Calculated properties

formula	system	functional	remark	result
bare Si(100), with buckled dimers (p(2×2))	band of the C-C stretch of CH3 bonded to C (one mode per cell) at the reacting site after the step Hf(NEtMe)4 → Hf(NEtMe)3* + NEtMe*, 1.2 nm² cell	rev-vdW-DF2	the product may have lower forms	mean bond length ⟨r⟩ of the stretching bonds 1.525 Å
amorphous SiO2 with 4.1 OH/nm²	band of the O-H stretch of hydrogen-bonded OH bonded to Si (the lower in wavenumber of 2 such; one mode per cell) at the reacting site before the step O-H* + SiMe3(NMe2) → O-SiMe2(NMe2)* + CH4, 1.5 nm² surface cell	r2SCAN+rVV10	one small patch, and a learned potential made the glass	mean bond length ⟨r⟩ of the stretching bonds 0.978 Å; bond-parallel Cartesian force constant k∥ between the two bonded atoms 41.0 eV/Å²; H-bond length d(H···O) 1.68 Å